Computed values

Calculations on SnMn2O6 [Pbcn] with r²SCAN yield a mean atomic volume of 9.9 Å³/atom. With r²SCAN, we obtain for Y2La4O9 [C2/m] a magnetic moment per atom of 0.00 μB per atom.